cubic InP [F$\bar{4}$3m, cubic], (111)[11$\bar{2}$] shear superimposed on a constant hydrostatic tensile stress of 2 GPa, other stress components relaxed, stress and strain relative to the hydrostatic state
functional: r2SCAN meta-GGA
strain enthalpy (at 1.4% shear strain): 0.4 meV/atom
strain enthalpy (at 3.5% shear strain): 2.7 meV/atom
strain enthalpy (at 7% shear strain): 10.3 meV/atom
strain enthalpy (at 10.5% shear strain): 22.3 meV/atom
strain enthalpy (at 14% shear strain): 38.3 meV/atom
strain enthalpy (at 17.5% shear strain): 57.6 meV/atom